First-principles data

Calculations on CsPbInBr6 in P312, no. 149 with DFT-HSE06 yield a calculated bandgap of 3.5 eV.